Computed values

When the (110) face of Mn3FeB2 (No. 42) is calculated with r²SCAN, the work function is 4.02 eV.

When CsBiMoSe5 (No. 1) is calculated with r²SCAN, the density is 4.86 g/cm³, the energy above competing phases is 63 meV/atom, the cohesive energy is 3.34 eV/atom and the states at Fermi level is 0.09 per eV per atom.

We ran PBE0 on FeGa3O6 (P-6m2) and found that its volume is 10.3 Å³/atom.

We ran r²SCAN on SrCu2Sn2Bi4 (P3m1) and found that its net magnetic moment is 0.00 μB/atom.

We ran r²SCAN on SrSb2Te4 (No. 164) and found that its net magnetic moment is 0.00 μB/atom.

We ran r²SCAN on TiCo2H6 (No. 71) and found that its density is 5.17 g/cm³, its energy above competing phases is 133 meV/atom, its cohesive energy is 3.18 eV/atom and its states at Fermi level is 0.10 per eV per atom.

We ran r²SCAN+rVV10 on Mn5PtAs2 (No. 129) and found that its calculated band gap is 0.00 eV.

When lithium metasilicate (No. 36) is calculated with G₀W₀@r²SCAN, before the exciton, the calculated band gap by G0W0, before the exciton is 8.98 eV.

When MgMnTa2Se6 (No. 1) is calculated with r²SCAN+rVV10, the density is 6.93 g/cm³, the energy above competing phases is 41 meV/atom, the cohesive energy is 4.82 eV/atom and the states at Fermi level is 0.33 per eV per atom.

We ran G₀W₀@r²SCAN (with r²SCAN's spin-orbit coupling added) on MgAl2SbAsSe4 (No. 156) and found that its calculated least direct gap by G0W0 with spin-orbit coupling is 2.14 eV and its calculated excess of the least direct gap over the band gap by G0W0 with spin-orbit coupling is 0.04 eV.

When the (001) face of orthorhombic dicalcium silicide is calculated with r²SCAN, the surface energy is 0.74 J/m2.

When BiAuHfTe4 (C2/m) is calculated with r²SCAN+rVV10, the volume is 32.7 Å³/atom.

We ran r²SCAN+rVV10 on Hg2Se (R-3m) and found that its net magnetic moment is 0.00 μB/atom.

We ran r²SCAN on Y7B (R-3m) and found that its volume is 30.8 Å³/atom.

We ran r²SCAN on calcium pyroarsenate (No. 74) and found that its formation energy is -2.16 eV/atom.

When Mn4BeGaB4 (No. 47) is calculated with r²SCAN, the largest atomic moment is 2.59 μB, the magnetisation is 0.00 T, the size of the spin polarisation at Fermi level is 0.00 % and the lead of parallel spins over the best other order is -71.4 meV per magnetic atom.